{"compound": "AmI2·2H2O", "space_group": "C2/c", "method": "r2SCAN shifted to the HSE06 gap", "refractive index at long wavelengths": 1.96, "electronic permittivity": 3.82, "refractive index at 589 nm": 2.03, "birefringence at long wavelengths": 0.149, "birefringence at 589 nm": 0.176, "onset of direct absorption at 1 per μm [eV]": 3.15}
{"compound": "LaPuZn2As2O2", "space_group": "P4mm", "method": "r2SCAN", "formation energy [eV per atom]": -1.95}
{"compound": "intermetallic Zr2Rh3Zn", "space_group": "P-3m1", "method": "r2SCAN", "wavelength (dip in reflectance) [nm]": 550, "reflectance (dip in reflectance) [%]": 41}
{"compound": "intermetallic Sr2IrZn7", "space_group": "P-4m2", "method": "r2SCAN", "mean Bader basin volume (Sr) [Å³]": 18.7, "mean Bader basin volume (Ir) [Å³]": 25.9, "mean Bader basin volume (Zn) [Å³]": 18.7}
{"compound": "copper aluminum telluride (Cu3AlTe4)", "space_group": "P-43m", "method": "r2SCAN", "unscreened plasma energy of free electrons [eV]": 3.83, "lowest plasmon [eV]": 1.80, "width of clear window above plasmon [eV]": 0.63, "sunlight absorbed by an opaque piece [%]": 54, "daylight through a 10 nm film [%]": 87, "mean interband ε2 from 800 to 2500 nm": 11}
{"compound": "NiAuIn2", "space_group": "P-3m1", "method": "r2SCAN", "plasma frequency [eV]": 7.06, "rms Fermi velocity [×10⁵ m/s]": 9.75, "resistivity times mean free path [×10⁻¹⁶ Ω m²]": 9.85, "lowest plasma frequency [eV]": 5.44, "highest plasma frequency [eV]": 7.74, "resistivity times mean free path along best axis [×10⁻¹⁶ Ω m²]": 8.33}
{"compound": "MgPdCuAu", "space_group": "Pmmm", "method": "r2SCAN", "nearest neighbours (Cu–Au) [Å]": 2.71, "nearest neighbours (Mg–Pd) [Å]": 2.71}
{"compound": "CuS", "space_group": "F-43m", "method": "r2SCAN", "electrons per atom (filled shells, Cu 3d)": 9.5, "band centre from the Fermi level (filled shells, Cu 3d) [eV]": -2.76, "electrons per atom (filled shells, S 3p)": 4.8, "band centre from the Fermi level (filled shells, S 3p) [eV]": -3.55}